Compound & System & Method & Remark & Result \\
\hline
CHNH$_2$* -> CNH$_2$* + H* on γ-TiAl(110) with Al termination & - & RPBE//rev-vdW-DF2 & - & activation energy from the adsorbed reactant 0.37 eV \\
scission of surface-bound CH$_3$C into surface-bound CH$_3$ and a carbon adatom on Rh(211) & - & RPBE//rev-vdW-DF2 & - & activation energy from the adsorbed reactant 1.48 eV \\
the reaction H2* → 2 H* on Mo(110) precovered with 1.7 (Cp) per nm² & 1.75 nm² cell & RPBE//rev-vdW-DF2 & - & activation energy from the adsorbed reactant 0.09 eV; E$_a$,rev (from separately adsorbed products) 0.87 eV; apparent activation energy relative to the gas-phase reactant -0.08 eV \\
the reaction CH3CC* → CH2CC* + H* on Ru(10-15) & - & optB88-vdW//rev-vdW-DF2 & the same calculation in rev-vdW-DF2 missed its lab check & activation energy from the adsorbed reactant 0.47 eV \\
reaction TaCpN* → TaN* + (Cp)* on N-terminated ε-TaN(10-11) & - & rev-vdW-DF2 & this method missed its lab check & activation energy from the adsorbed reactant 2.46 eV \\
O$_2$* dissociation into 2 O* on the Ni/Si-terminated NiSi(111) surface & - & rev-vdW-DF2 & this method missed its lab check; it probably has a faster way to split & activation energy from the adsorbed reactant 0.00 eV; apparent activation energy relative to the gas-phase reactant -3.15 eV \\
reaction CpH* → (Cp)* + H* on Si-terminated hexagonal MoSi2(10-11) & - & optB88-vdW//rev-vdW-DF2 & the same calculation in rev-vdW-DF2 missed its lab check & activation energy from the adsorbed reactant 0.98 eV; apparent activation energy relative to the gas-phase reactant -0.33 eV \\
decomposition of adsorbed CCHCCHCO to adsorbed CHCCHC and adsorbed CO on the Ir(111) surface & - & optB88-vdW//rev-vdW-DF2 & the same calculation in rev-vdW-DF2 missed its lab check & activation energy from the adsorbed reactant 0.72 eV \\
the reaction HCO* → CO* + H* on Co/Si-terminated CoSi2(110) & - & rev-vdW-DF2 & this method missed its lab check; the saddle is mainly another motion than the bond's breaking & activation energy from the adsorbed reactant 0.72 eV \\
*SiClF → *SiCl + *F on the Co/Si-terminated CoSi(100) facet & - & optB88-vdW//rev-vdW-DF2 & the same calculation in rev-vdW-DF2 missed its lab check & activation energy from the adsorbed reactant 0.65 eV \\
dissociation of adsorbed CHNH$_2$ into adsorbed CNH$_2$ and an adsorbed H atom on Si-terminated IrSi(011) (axes b < a < c) & - & optB88-vdW//rev-vdW-DF2 & the same calculation in rev-vdW-DF2 missed its lab check & activation energy from the adsorbed reactant 1.17 eV \\
reaction HMe-amd* → Me-amd* + H* on Ni(111) & HMe-amd: N,N'-dimethylacetamidine, Me-amd: N,N'-dimethylacetamidinate & RPBE//rev-vdW-DF2 & the reactant is unbound in this method, so this means little & activation energy from the adsorbed reactant 0.27 eV \\